First-principles data

Q: What does r²SCAN+rVV10//rev-vdW-DF2 give for Ni(CH2CHCH2)Cp adsorbed on Si-terminated NiSi2(111) precovered with 5.2 CH3 per nm² (in-plane cell area 1.15 nm²) (remark: the same calculation in rev-vdW-DF2 missed its lab check on clean surfaces)?
A: The ΔE_f (ref. gaseous Ni(C3H5)(C5H5)) is -0.92 eV and the adsorption energy penalty vs. the clean surface (positive = weaker binding) is 1.02 eV.

Q: What does HSE06 (relaxed in HSE06) give for interstitial Cl in non-crystalline In-Ga oxide of metal ratio In:Ga = 1:5 (site where it sits as a chloride ion in charge state -1, Cl bonded to two In atoms at 2.57 and 2.94 Å, E_F at the CBM, relative to ½Cl2) (remark: a learned potential made the glass; not checked against measurements; one site in one model; includes a lasting rearrangement of the glass)?
A: The energy required to form the defect in charge state -1 is -1.13 eV.

Task: estimate the optB88-vdW//rev-vdW-DF2 result for MoI on Si-precovered (11.8 nm⁻²), Si-terminated Mo3Si(110) (in-plane cell area 1.35 nm²) (remark: the same calculation in rev-vdW-DF2 missed its lab check on clean surfaces; the surface itself rearranges).
Answer: formation energy with Mo(s), HI(g) and H2(g) as reference states -1.41 eV and adsorption energy penalty vs. the clean surface (positive = weaker binding) -0.37 eV

Q: What does optB88-vdW//rev-vdW-DF2 give for HCO on C6H6/Mo(110) at a precoverage of 1.7 C6H6/nm² (in-plane cell area 1.75 nm²) (remark: the same calculation in rev-vdW-DF2 missed its lab check on clean surfaces)?
A: The formation energy referenced to gas-phase CH4, H2O and H2 is 0.13 eV.

Q: What does rev-vdW-DF2 give for Si-terminated IrSi(011) (axes b < a < c) with 10.2 P per nm² preadsorbed plus adsorbed atomic H (in-plane cell area 1.57 nm²) (remark: this method missed its lab check on clean surfaces; the surface itself rearranges)?
A: The energy of formation from H2(g) is -0.14 eV and the adsorption energy penalty vs. the clean surface (positive = weaker binding) is 0.22 eV.

Q: What does optB88-vdW//rev-vdW-DF2 give for Zr(CH3O)(MeCp)(CH3) adsorbed on Si-terminated ZrSi2(021) (axes c < a < b) (remark: the same calculation in rev-vdW-DF2 missed its lab check)?
A: The ΔE_f [Zr(s), CH4(g), H2O(g), H2(g) reference] is 3.45 eV.

Task: estimate the HISS result for Si3N4/Si(111) interface with a nearby nitrogen vacancy (3.2 Å from interface 1 on the amorphous Si3N4 side, bonded to 3 Si atoms, E_F at the valence-band top of Si, relative to molecular N2) (remark: one site in one model; not checked against measurements).
Answer: formation energy of the +1 charge state 4.74 eV, formation energy of the 0 charge state 5.15 eV and formation energy of the -1 charge state 6.31 eV

Task: estimate the DFT (r2SCAN) result for a near-interface V_Ga at the Al2O3/In0.5Ga0.5As(001) interface, As-terminated (2.4 Å into the In0.5Ga0.5As from interface 1, the upper As-terminated (001) face of In0.5Ga0.5As against Al2O3, at a site bonded to 4 As, Fermi level at the VBM of In0.5Ga0.5As, against α-Ga) (remark: one site in one model; includes a wider rearrangement of the stack; the carrier is trapped on other atoms nearby; not converged with the cell's size; not checked against measurements).
Answer: formation energy of the -2 charge state 2.39 eV

Task: estimate the hybrid DFT (HSE06) result for a near-interface V_Si at SiO2/relaxed Si0.75Ge0.25(001) (1.2 Å into the Si0.75Ge0.25 from interface 1, at a site bonded to 1 Ge + 1 O + 2 Si, Fermi level at the VBM of Si0.75Ge0.25, against Si) (remark: one site in one model; includes a wider rearrangement of the stack; its rebonding leaves an atom further out short of a bond; not checked against measurements).
Answer: formation energy of the 0 charge state 2.66 eV

Task: estimate the hybrid DFT (HSE06) result for V_O near the a-HfO2/a-In2O3 interface (d = 3.7 Å into a-In2O3 from interface 1, 3 In nearest neighbors, E_F − E_V(a-In2O3) = 0, O2-molecule chemical potential) (remark: one site in one model; not checked against measurements).
Answer: formation energy of the +1 charge state 1.29 eV and formation energy of the 0 charge state 2.97 eV

Task: estimate the hybrid DFT (HSE06) result for a missing O atom near the interface of noncrystalline SiO2 with the β-Ga2O3(010) surface (4.3 Å into the amorphous SiO2 from interface 1, at a site bonded to 2 Si, Fermi level at the VBM of β-Ga2O3, against O2 molecules) (remark: one site in one model; a nearby site is lower; a lower state of another sort isn't counted; not converged with the cell's size; not checked against measurements).
Answer: formation energy of the +2 charge state 0.44 eV

Task: estimate the RPBE//rev-vdW-DF2 result for AlClI surface species on a Ni2Al3(10-11) slab with aluminum termination (remark: the same calculation in rev-vdW-DF2 missed its lab check).
Answer: ΔE_f [Al(s), HCl(g), HI(g), H2(g) reference] -3.00 eV

Task: estimate the RPBE//rev-vdW-DF2 result for Ti(CH3CH(CH2)O)(CH3CH(CH3)O) adsorbed on Si/Ti-terminated Ti5Si3(0001) (remark: the same calculation in rev-vdW-DF2 missed its lab check; the program warned about an electronic state).
Answer: ΔE_f [Ti(s), CH4(g), H2O(g), H2(g) reference] 2.29 eV

Q: What does RPBE//rev-vdW-DF2 give for atomic H adsorbed on Si-terminated TaSi2(10-12) precovered with 7.9 N per nm² (1.53 nm² cell) (remark: the same calculation in rev-vdW-DF2 missed its lab check on clean surfaces; the surface itself rearranges; the search may have missed a lower arrangement of the layer; may include a further rebuilding of the surface)?
A: The energy of formation from H2(g) is -1.03 eV and the adsorption energy penalty vs. the clean surface (positive = weaker binding) is -0.82 eV.

Q: What does RPBE//rev-vdW-DF2 give for COOH adsorbed on Ru(10-15) precovered with 0.6 cymene per nm² (1.69 nm² cell, cymene: p-cymene) (remark: the same calculation in rev-vdW-DF2 missed its lab check on clean surfaces; the search may have missed a lower arrangement of the layer)?
A: The formation energy referenced to gas-phase H2O, CH4 and H2 is 1.64 eV.

Q: What does r²SCAN+rVV10//rev-vdW-DF2 give for atomic Al adsorbed on Al-terminated Al3Ti(110) precovered with 17.1 Al per nm² (in-plane cell area 1.4 nm²) (remark: the same calculation in rev-vdW-DF2 missed its lab check on clean surfaces; the surface itself rearranges; the layer rearranges into a higher form than its reference, and a lower one may exist)?
A: The formation energy, Al(s) reference is 0.45 eV and the adsorption energy penalty vs. the clean surface (positive = weaker binding) is 0.38 eV.

Q: What does rev-vdW-DF2 give for SiH3SiH2 on NiSi(111), Ni/Si-terminated, precovered with EtCp at 1.9 nm⁻² (in-plane cell area 1.54 nm²) (remark: this method missed its lab check on clean surfaces)?
A: The formation energy w.r.t. SiH4(g) + H2(g) is -1.03 eV.

Task: estimate the r²SCAN+rVV10//rev-vdW-DF2 result for NH2 adsorbed on Ir(211) precovered with 1.6 acac per nm² (1.82 nm² cell, acac: acetylacetonate) (remark: the same calculation in rev-vdW-DF2 missed its lab check on clean surfaces; the layer has a lower arrangement that the search missed; the search may have missed a lower arrangement of the layer).
Answer: formation energy w.r.t. NH3(g) + H2(g) -1.27 eV

Q: What does optB88-vdW//rev-vdW-DF2 give for SiH3SiH2 adsorbed on Ru/Si-terminated CsCl-type RuSi(110) precovered with 7.2 Cl per nm² (0.97 nm² cell) (remark: the same calculation in rev-vdW-DF2 missed its lab check on clean surfaces; the surface itself rearranges; an adsorbate has partly split)?
A: The formation energy w.r.t. SiH4(g) + H2(g) is -1.07 eV.

Q: What does optB88-vdW//rev-vdW-DF2 give for COOH adsorbed on Al/Ru-terminated RuAl(110) (remark: the same calculation in rev-vdW-DF2 missed its lab check)?
A: The formation energy referenced to gas-phase H2O, CH4 and H2 is 0.91 eV.

Task: estimate the DFT (r2SCAN) result for interstitial O atom in the vicinity of the a-SiO2/a-InGaZnO4 interface (1.8 Å into the amorphous SiO2 from interface 1, bonded to 2 Si at charge +2, bonded to 2 Si at charge -2, Fermi level at the VBM of amorphous InGaZnO4, against O2 molecules) (remark: one site in one model; not checked against measurements).
Answer: formation energy of the 0 charge state 1.56 eV, formation energy of the -1 charge state 2.62 eV and formation energy of the -2 charge state 4.00 eV

Q: What does hybrid DFT (HSE06) give for a C vacancy near the interface of SiO2 on the polar faces of 4H-SiC (model 3) (3.2 Å into the 4H-SiC from interface 2, the C face, (000-1), of 4H-SiC against SiO2, at a site bonded to 4 Si, Fermi level at the VBM of 4H-SiC, against graphite) (remark: one site in one model; includes a wider rearrangement of the stack; involves a charge that breaks a bond of the interface's own; not checked against measurements)?
A: The formation energy of the 0 charge state is 4.22 eV.

Q: What does HISS give for interstitial O near the interface of HfO2 on Si(001) (6.5 Å into the amorphous HfO2 from interface 1, the upper (001) face of Si against HfO2, bonded to 3 Hf + 1 O at charge 0, bonded to 3 Hf at charge -2, Fermi level at the VBM of Si, against O2 molecules) (remark: one site in one model; not checked against measurements)?
A: The formation energy of the 0 charge state is 1.10 eV.

Q: What does optB88-vdW//rev-vdW-DF2 give for Rh(CO) on Al/Rh-terminated RhAl(110) at an initial Al adatom coverage of 11.9 × 10¹⁴ cm⁻² (in-plane cell area 1.01 nm²) (remark: the same calculation in rev-vdW-DF2 missed its lab check on clean surfaces)?
A: The ΔE_f [Rh(s), CH4(g), H2O(g), H2(g) reference] is -0.33 eV and the adsorption energy penalty vs. the clean surface (positive = weaker binding) is -1.90 eV.

Task: estimate the hybrid DFT (HSE06) result for Zr-site Al near the a-ZrO2/a-Al2O3 interface (1.3 Å into the amorphous ZrO2 from interface 1, at a site bonded to 7 O, Fermi level at the VBM of amorphous ZrO2, against fcc Al and hcp Zr) (remark: one site in one model; a hybrid's energy for a metal is a doubtful reference; not checked against measurements).
Answer: formation energy of the -1 charge state 5.47 eV

Q: What does HISS give for interstitial O near the interface of orthorhombic Hf0.5Zr0.5O2(100) on amorphous SiO2 (5.6 Å into the orthorhombic Hf0.5Zr0.5O2 from interface 2, bonded to 2 Hf + 1 O at charge 0, bonded to 2 Hf + 1 Zr at charge -2, Fermi level at the VBM of orthorhombic Hf0.5Zr0.5O2, against O2 molecules) (remark: one site in one model; not checked against measurements)?
A: The formation energy of the 0 charge state is 1.60 eV, the formation energy of the -1 charge state is 5.16 eV and the formation energy of the -2 charge state is 7.42 eV.

Task: estimate the hybrid DFT (HSE06) result for interstitial F atom in the vicinity of the a-Al2O3/a-InGaZn4O7 interface (a-Al2O3, 0.1 Å from interface 1, bonding 1 Al + 1 Zn (charge +1) / 2 Al (charge -1), E_F = E_v of a-InGaZn4O7, vs. the F2 molecule) (remark: one site in one model; includes a wider rearrangement of the stack; the defect moves or rebonds away from this site; not converged with the cell's size; not checked against measurements).
Answer: formation energy of the +1 charge state -1.70 eV, formation energy of the 0 charge state -0.77 eV and formation energy of the -1 charge state -0.16 eV

Q: What does optB88-vdW//rev-vdW-DF2 give for CH2NH2 surface species on a NiAl(100) slab with aluminum termination (remark: the same calculation in rev-vdW-DF2 missed its lab check)?
A: The formation energy referenced to gas-phase CH4, NH3 and H2 is -0.55 eV.

Q: What does optB88-vdW//rev-vdW-DF2 give for CH2NCH on the Al/Cu-terminated η2-CuAl(001) surface, with a the longest and b the shortest cell axis (remark: the same calculation in rev-vdW-DF2 missed its lab check)?
A: The formation energy referenced to gas-phase CH4, NH3 and H2 is 1.99 eV.

Q: What does hybrid DFT (HSE06) give for a substitutional fluorine impurity (F_O) in amorphous In-Ga-Zn-O of composition In:Ga:Zn = 1:1:2 (on an O site originally bonded to In (2.04 Å), Zn (2.07 Å), Zn (2.10 Å), In (2.17 Å), E_F at the CBM, referenced to ½F2 and ½O2) (remark: a learned potential made the glass; not checked against measurements; one site in one model)?
A: The energy required to form the defect in charge state +1 is -1.23 eV.

Task: estimate the optB88-vdW//rev-vdW-DF2 result for the CHCHCCHCHC adsorbate on Rh(100) (remark: the same calculation in rev-vdW-DF2 missed its lab check).
Answer: formation energy w.r.t. CH4(g) + H2(g) 5.28 eV

Task: estimate the rev-vdW-DF2 result for SiI3 adsorbed on Ni-terminated δ-Ni2Si(100) (axes b < a < c) precovered with 13.4 Si per nm² (1.05 nm² cell) (remark: this method missed its lab check on clean surfaces; the surface itself rearranges).
Answer: formation energy referenced to gas-phase HI, SiH4 and H2 -3.56 eV